DFT results

- monoclinic (P21/c) ZrO2 with N on 3.12% of the anion sites and compensating vacancies on 1.56% of the O sites, clamped to the polar phase's (001) plane at +2% biaxial strain, in its own lowest orientation, Zr32O61N2 cell: LDA (remark: not checked against measurements) mean static relative permittivity at constant strain 19.3, static permittivity normal to the film at fixed strain, with its long axis in the film's plane and its twofold axis in the film's plane 21.4, mean electronic dielectric constant 5.37, smallest principal static relative permittivity, strain-clamped 16.7, ε_2^S (static, ε_1^S ≤ ε_2^S ≤ ε_3^S, principal values) 19.9, highest principal static k value at fixed strain 21.4
- Y,Ce-codoped t-ZrO2 (P42/nmc) with 12.5% Y and 6.25% Ce on the cation sublattice and 3.12% of O sites vacant for charge compensation, cell and ions relaxed to zero stress, single Zr26Y4Ce2O62 SQS cell: LDA (remark: the same calculation in r2SCAN+rVV10 missed its lab check) mean static relative permittivity at constant strain 31.9, smallest principal static relative permittivity, strain-clamped 27.2, ε_2^S (static, ε_1^S ≤ ε_2^S ≤ ε_3^S, principal values) 32.5, highest principal static k value at fixed strain 35.9
- ZrO2 (polar orthorhombic, No. 29) doped with Al and Nb on 12.5% and 12.5% of the cation sites respectively, cell and ions relaxed to zero stress, single Zr24Al4Nb4O64 SQS cell: r2SCAN+rVV10 mean static relative permittivity at constant strain 27.8, static dielectric tensor component ε_11 at fixed strain, with 1 along the long axis a 20.1, b-axis static k value at fixed strain 30.3, static dielectric tensor component ε_33 at fixed strain, with 3 along the polar axis c 33.0
- germanium-alloyed rutile TiO2 containing 1 Ge in place of Ti per 8 formula units, monodomain Cm phase, (110) film epitaxially constrained to the IrO2 lattice, ideal rutile frame with a ≤ b, fixed strain, T = 0 K: LDA (remark: the same calculation in r2SCAN+rVV10 missed its lab check; for one orientation of the dopants; the cell is polar, so this may be a frozen ferroelectric's response; undoped rutile TiO2 comes out much too soft) average static permittivity ⟨ε_s⟩ 129, static k value in the film thickness direction 108, total (electronic + ionic) dielectric constant along a 119, static κ along the b axis 119, static dielectric constant along c 149
- periodic stack of TiO2 and SnO2 (001) layers sharing one rutile lattice, 3 and 3 cation planes in turn, stress-free, space group Amm2, the ideal rutile cell's axes a ≤ b, single domain at 0 K and fixed strain: r2SCAN+rVV10 with PBEsol's Born charges and ε∞ (remark: this method missed its lab check; the cell is polar, so this may be a frozen ferroelectric's response; undoped rutile TiO2 comes out much too soft) average static permittivity ⟨ε_s⟩ 59.6, zero-frequency relative permittivity along the layer normal 24.7, total (electronic + ionic) dielectric constant along a 77.1, static κ along the b axis 77.1, static dielectric constant along c 24.7
- ZrO2 in the tetragonal P42/nmc structure with Zn replacing 3.12% of the cations, charge-balanced by vacancies on 1.56% of the O sites, ε_xx = ε_yy = 0% referred to the polar phase's (001) plane, this phase's own lowest-energy orientation, one SQS realization, Zr31ZnO63: r2SCAN+rVV10 (remark: this method missed its lab check) mean static relative permittivity at constant strain 49.0, strain-clamped static relative permittivity normal to the film, fourfold axis perpendicular to the film normal 65.0, smallest principal static relative permittivity, strain-clamped 18.6, ε_2^S (static, ε_1^S ≤ ε_2^S ≤ ε_3^S, principal values) 62.4, highest principal static k value at fixed strain 66.0
- KNbO3 perovskite, (001) film at +2% biaxial strain, space group Amm2, pseudocubic axes a ≤ b, single domain at 0 K and fixed strain: LDA (remark: the same calculation in r2SCAN+rVV10 missed its lab check; the cell is polar, so this may be a frozen ferroelectric's response) average static permittivity ⟨ε_s⟩ 43.5, static k value in the film thickness direction 78.3, total (electronic + ionic) dielectric constant along a 26.0, static κ along the b axis 26.1, static dielectric constant along c 78.3
- Eu-substituted polar orthorhombic HfO2 with Eu on 6.25% of cation sites and 1.56% of the O sites vacant to compensate it, cell and ions relaxed to zero stress, single Hf30Eu2O63 SQS cell: r²SCAN mean static relative permittivity at constant strain 22.0, static dielectric tensor component ε_11 at fixed strain, with 1 along the long axis a 19.4, b-axis static k value at fixed strain 23.5, static dielectric tensor component ε_33 at fixed strain, with 3 along the polar axis c 23.2
- Ca-substituted polar orthorhombic Hf0.5Zr0.5O2 with Ca on 3.12% of cation sites and 1.56% of the O sites vacant to compensate it, (001) film, +2% epitaxial strain, one Zr16Hf15CaO63 SQS supercell: LDA (remark: not checked against measurements) mean static relative permittivity at constant strain 24.9, through-thickness static dielectric constant at fixed strain 25.4, mean electronic dielectric constant 5.26, static dielectric tensor component ε_11 at fixed strain, with 1 along the long axis a 21.6, b-axis static k value at fixed strain 27.7, static dielectric tensor component ε_33 at fixed strain, with 3 along the polar axis c 25.4
- monoclinic (P21/c) ZrO2 with Y on 6.25% of cation sites and F on 3.12% of anion sites, cell and ions relaxed to zero stress, single Zr30Y2O62F2 SQS cell: LDA mean static relative permittivity at constant strain 19.0, smallest principal static relative permittivity, strain-clamped 15.7, ε_2^S (static, ε_1^S ≤ ε_2^S ≤ ε_3^S, principal values) 19.9, highest principal static k value at fixed strain 21.3
- Ca-substituted polar orthorhombic ZrO2 with Ca on 3.12% of cation sites and 1.56% of the O sites vacant to compensate it, (111) film, -1% epitaxial strain, one Zr31CaO63 SQS supercell: r²SCAN (remark: not checked against measurements) mean static relative permittivity at constant strain 25.2, through-thickness static dielectric constant at fixed strain 26.5, mean electronic dielectric constant 4.97, static dielectric tensor component ε_11 at fixed strain, with 1 along the long axis a 21.3, b-axis static k value at fixed strain 26.3, static dielectric tensor component ε_33 at fixed strain, with 3 along the polar axis c 28.1
- anatase polymorph of TiO2 with 1 In and 1 V incorporated substitutionally at Ti sites for every 8 formula units, lowest arrangement found, stress-free, space group Cmm2, the ideal anatase cell's axes a ≤ b, single domain at 0 K and fixed strain: LDA (remark: the same calculation in r2SCAN+rVV10 missed its lab check; the cell is polar, so this may be a frozen ferroelectric's response) average static permittivity ⟨ε_s⟩ 43.2, total (electronic + ionic) dielectric constant along a 70.0, static κ along the b axis 40.1, static dielectric constant along c 19.6
- monoclinic HfO2 (P21/c) with uncompensated O vacancies on 3.12% of O sites, in its most stable orientation for a coherent match to the (001) plane of the polar polymorph under -2% biaxial strain, Hf32O62 supercell: PBEsol (remark: not checked against measurements) mean static relative permittivity at constant strain 17.8, clamped out-of-plane static dielectric constant with the long axis normal to the film and the 2-fold axis in-plane 15.1, mean electronic dielectric constant 5.53, smallest principal static relative permittivity, strain-clamped 14.8, ε_2^S (static, ε_1^S ≤ ε_2^S ≤ ε_3^S, principal values) 18.8, highest principal static k value at fixed strain 19.8
- monoclinic (P21/c) ZrO2 with Cd on 9.38% of the cation sites and compensating vacancies on 4.69% of the O sites, stress-free, one quasi-random Zr29Cd3O61 cell: HSE06 mean static relative permittivity at constant strain 19.9, smallest principal static relative permittivity, strain-clamped 17.7, ε_2^S (static, ε_1^S ≤ ε_2^S ≤ ε_3^S, principal values) 20.3, highest principal static k value at fixed strain 21.8
- Al-doped rutile TiO2 with 2 Al replacing Ti and 1 O vacancy per 8 formula units, monodomain (110) epilayer, 0% biaxial strain, most stable arrangement identified, sp. gr. Cm, ideal rutile crystal axes a ≤ b, constant-strain conditions at 0 K: r2SCAN+rVV10 with PBEsol's Born charges and ε∞ (remark: this method missed its lab check; undoped rutile TiO2 comes out much too soft) average static permittivity ⟨ε_s⟩ 42.0, static k value in the film thickness direction 30.7, total (electronic + ionic) dielectric constant along a 29.4, static κ along the b axis 29.4, static dielectric constant along c 67.2
- ZrO2 in the tetragonal P42/nmc structure with Mn replacing 9.38% of the cations, charge-balanced by vacancies on 4.69% of the O sites, cell and ions relaxed to zero stress, single Zr29Mn3O61 SQS cell: r²SCAN (remark: the same calculation in r2SCAN+rVV10 missed its lab check; an electronic state is unsure) mean static relative permittivity at constant strain 42.5, smallest principal static relative permittivity, strain-clamped 23.3, ε_2^S (static, ε_1^S ≤ ε_2^S ≤ ε_3^S, principal values) 46.0, highest principal static k value at fixed strain 58.0
- P21/c monoclinic Hf0.5Zr0.5O2 with 6.25% La and 6.25% Ga cation-site substitution and 3.12% compensating O-site vacancies, cell and ions relaxed to zero stress, single Hf14Zr14La2Ga2O62 SQS cell: PBEsol mean static relative permittivity at constant strain 21.4, smallest principal static relative permittivity, strain-clamped 18.0, ε_2^S (static, ε_1^S ≤ ε_2^S ≤ ε_3^S, principal values) 22.5, highest principal static k value at fixed strain 23.7
- tetragonal (P42/nmc) ZrO2, clamped to the polar phase's (111) plane at 0% biaxial strain, in its own lowest orientation: PBEsol (remark: the same calculation in r2SCAN+rVV10 missed its lab check) mean static relative permittivity at constant strain 52.0, clamped out-of-plane static dielectric constant, with the fourfold axis tilted about 55° from the normal 53.3, smallest principal static relative permittivity, strain-clamped 19.4, ε_2^S (static, ε_1^S ≤ ε_2^S ≤ ε_3^S, principal values) 64.8, highest principal static k value at fixed strain 71.9
- rutile TiO2 with 2 Ga for Ti and 2 Cl for O in 8 formula units, lowest arrangement found, stress-free, space group Cm, the ideal rutile cell's axes a ≤ b, single domain at 0 K and fixed strain: LDA (remark: the same calculation in r2SCAN+rVV10 missed its lab check; the cell is polar, so this may be a frozen ferroelectric's response; undoped rutile TiO2 comes out much too soft) average static permittivity ⟨ε_s⟩ 35.3, total (electronic + ionic) dielectric constant along a 31.3, static κ along the b axis 31.3, static dielectric constant along c 43.2
- Ti-doped t-ZrO2 (P42/nmc, 6.25% Ti on cation sites), ε_xx = ε_yy = +1% referred to the polar phase's (001) plane, this phase's own lowest-energy orientation, one SQS realization, Zr30Ti2O64: LDA (remark: the same calculation in r2SCAN+rVV10 missed its lab check) mean static relative permittivity at constant strain 43.9, strain-clamped static relative permittivity normal to the film, fourfold axis perpendicular to the film normal 56.5, smallest principal static relative permittivity, strain-clamped 19.5, ε_2^S (static, ε_1^S ≤ ε_2^S ≤ ε_3^S, principal values) 48.3, highest principal static k value at fixed strain 63.8
- Al-doped anatase TiO2 with 1 Al on the Ti sublattice and 1 Li at interstitial sites per 16 f.u., lowest-energy configuration in the search, zero-stress geometry, symmetry C2, a ≤ b along the parent anatase axes, single-domain crystal at constant strain, 0 K: PBEsol (remark: the same calculation in r2SCAN+rVV10 missed its lab check) average static permittivity ⟨ε_s⟩ 49.8, total (electronic + ionic) dielectric constant along a 60.0, static κ along the b axis 60.0, static dielectric constant along c 29.6
- rutile phase of TiO2, single-domain (101) thin film with in-plane lattice fixed to that of RuO2, P21/c structure, axes as in undistorted rutile, 0 K, constant-strain conditions: LDA (remark: the same calculation in r2SCAN+rVV10 missed its lab check; functionals disagree over twofold along one direction; undoped rutile TiO2 comes out much too soft) average static permittivity ⟨ε_s⟩ 183, static k value in the film thickness direction 253, total (electronic + ionic) dielectric constant along a 192, static κ along the b axis 125, static dielectric constant along c 232
- Pca2_1 HfO2:(Gd,Si) with 6.25% Gd and 3.12% Si on the cation sublattice and 1.56% charge-compensating V_O on the O sublattice, cell and ions relaxed to zero stress, single Hf29Gd2SiO63 SQS cell: r2SCAN+rVV10 mean static relative permittivity at constant strain 22.0, static dielectric tensor component ε_11 at fixed strain, with 1 along the long axis a 19.0, b-axis static k value at fixed strain 23.3, static dielectric tensor component ε_33 at fixed strain, with 3 along the polar axis c 23.8
- Sc:HfO2, tetragonal P42/nmc, 6.25% cation-site substitution with 1.56% compensating and 1.56% additional uncompensated O-site vacancies, cell and ions relaxed to zero stress, single Hf30Sc2O62 SQS cell: r2SCAN+rVV10 (remark: this method missed its lab check; the tetragonal cell is distorted, and is tetragonal only on average) mean static relative permittivity at constant strain 30.1, smallest principal static relative permittivity, strain-clamped 19.8, ε_2^S (static, ε_1^S ≤ ε_2^S ≤ ε_3^S, principal values) 30.6, highest principal static k value at fixed strain 40.0